Simulation summary

1. tetragonal Na2Au(101) (I4/mcm, #140), thickness t = 6.5 Å: PBEsol (remark: doubtful: it includes the strain energy of another functional's geometry) surface formation energy 0.4 J/m^2
2. CaFe2PAs (I4mm): SevenNet-l3i5 (machine-learned potential) elastic modulus C44 43.24 GPa, Voigt-Reuss-Hill Poisson ratio ν_VRH 0.284, longitudinal acoustic velocity (polycrystalline average) 5.177 km s⁻¹, aggregate shear-wave velocity VS 2.845 km s⁻¹, Debye temperature (elastic) 376.2 K